When Rb₂NiCl₆ [No. 225] is calculated with r2SCAN+U+rVV10, the average vibrational frequency of the rubidium atoms is 76 cm-1, the average vibrational frequency of the nickel atoms is 270 cm-1 and the average vibrational frequency of the chlorine atoms is 176 cm-1.
We ran r²SCAN on Al₂WO₆ [No. 136] and found that its average vibrational frequency of the aluminum atoms is 398 cm-1, its average vibrational frequency of the tungsten atoms is 196 cm-1 and its average vibrational frequency of the oxygen atoms is 511 cm-1.
We ran r²SCAN on pentacopper silicide [No. 65] and found that its average vibrational frequency of the copper atoms is 165 cm-1 and its average vibrational frequency of the silicon atoms is 249 cm-1.
When K2P3 [Fmmm] is calculated with r2SCAN+rVV10, the average vibrational frequency of the potassium atoms is 113 cm-1 and the average vibrational frequency of the phosphorus atoms is 248 cm-1.
When Na₈SnSb₄ [No. 227] is calculated with r2SCAN+rVV10, the average vibrational frequency of the sodium atoms is 134 cm-1, the average vibrational frequency of the tin atoms is 122 cm-1 and the average vibrational frequency of the antimony atoms is 90 cm-1.
We ran r²SCAN on HoBi₂O₄Br [No. 123] and found that its average vibrational frequency of the holmium atoms is 126 cm-1, its average vibrational frequency of the bismuth atoms is 115 cm-1, its average vibrational frequency of the oxygen atoms is 395 cm-1 and its average vibrational frequency of the bromine atoms is 85 cm-1.
When RbSmTe₂ [No. 166] is calculated with r2SCAN+rVV10, the average vibrational frequency of the rubidium atoms is 76 cm-1, the average vibrational frequency of the samarium atoms is 95 cm-1 and the average vibrational frequency of the tellurium atoms is 94 cm-1.
When orthorhombic gadolinium aluminate is calculated with r²SCAN, the average vibrational frequency of the gadolinium atoms is 135 cm-1, the average vibrational frequency of the aluminum atoms is 430 cm-1 and the average vibrational frequency of the oxygen atoms is 461 cm-1.
When Ca3GeO [Pnma] is calculated with r²SCAN, the average vibrational frequency of the calcium atoms is 184 cm-1, the average vibrational frequency of the germanium atoms is 120 cm-1 and the average vibrational frequency of the oxygen atoms is 349 cm-1.
We ran r²SCAN on LuNiAl₂ [No. 63] and found that its average vibrational frequency of the lutetium atoms is 101 cm-1, its average vibrational frequency of the nickel atoms is 190 cm-1 and its average vibrational frequency of the aluminum atoms is 275 cm-1.
We ran r²SCAN on CaAuAs [No. 194] and found that its average vibrational frequency of the calcium atoms is 144 cm-1, its average vibrational frequency of the gold atoms is 73 cm-1 and its average vibrational frequency of the arsenic atoms is 145 cm-1.
We ran r2SCAN+U on SrCo₃(PO₄)₃ [No. 74] and found that its centroid of the phonon DOS is 463 cm-1, its Θ_D from the first moment of the phonon DOS is 889 K, its max. phononic bandgap width is 142 cm-1, its zero-point vibrational energy is 86.1 meV atom⁻¹ and its specific heat capacity at constant volume c_V (T = 298 K) is 0.582 J/g·K.
We ran r2SCAN+U on Sr2AlWO6 [I4/mmm] and found that its average vibrational frequency of the strontium atoms is 134 cm-1, its average vibrational frequency of the aluminum atoms is 404 cm-1, its average vibrational frequency of the tungsten atoms is 199 cm-1 and its average vibrational frequency of the oxygen atoms is 426 cm-1.
When Pb₇SnTe₈ [No. 225] is calculated with r2SCAN+rVV10, the average vibrational frequency of the lead atoms is 54 cm-1, the average vibrational frequency of the tin atoms is 66 cm-1 and the average vibrational frequency of the tellurium atoms is 84 cm-1.
When AuInO2 [R-3m] is calculated with r²SCAN, the average vibrational frequency of the gold atoms is 92 cm-1, the average vibrational frequency of the indium atoms is 172 cm-1 and the average vibrational frequency of the oxygen atoms is 450 cm-1.
When AgCoInF₆ [No. 163] is calculated with r2SCAN+U, the average vibrational frequency of the silver atoms is 83 cm-1, the average vibrational frequency of the cobalt atoms is 212 cm-1, the average vibrational frequency of the indium atoms is 174 cm-1 and the average vibrational frequency of the fluorine atoms is 280 cm-1.